First-principles data

Within r²SCAN, spinel MgSe₄Tm₂ is found to have a hole Fröhlich polaron binding energy of 54 meV and a Fröhlich binding energy for electrons of 37 meV.